LiVI3 (space group P63/mmc) by DFT (r2SCAN) (remark: not the ground state; doubtful) -> electron effective mass 0.55 m_e
TaZr2S5Se (space group P3m1, trigonal), fixed TaMo2S5Se cell by rVV10 -> density of states within about 0.2 eV of the Fermi level 0.568 states/eV per atom